DFT results

We ran PBEsol on In1 N3 Sc2 (space group Immm) and found that its volume is 11.6 Å³/atom.